formula  case  functional  remark  core-level Ga 2p binding-energy shift (relative to its element's mean in the defect-free film) [eV]
amorphous InGaZnO4 (cooled at 3 K/ps)  Ga atom (neighbours O at 1.84, 1.84, 1.86 and 1.87 Å; nearest metal Zn at 3.17 Å), defect-free, quenched sample 3  HSE06 ΔSCF on r2SCAN geometries  not checked against measurements; a learned potential made the glass  -0.28